[r²SCAN ΔSCF on r²SCAN+rVV10 geometries] bare CoSi2(111), ending in a Si-Co-Si trilayer, surface Co atom (bonded to 7 Si, and to Cl of the adsorbate; 0.5 Å below the adsorbate-free surface's top heavy atom) beside reacted HfCl4 (split into Cl3Hf (on Co and Si) and Cl (on Co and Si)), coverage 0.91 per nm² (remark: its lab check passed, but had no case like this; other products may be lower): core-level Co 2p3/2 binding-energy shift (relative to the substrate's own line) = -0.27 eV, initial-state part of the Co 2p3/2 shift (relative to the substrate's own line) = -0.08 eV, final-state (screening) part of the Co 2p3/2 shift (relative to the substrate's own line) = -0.19 eV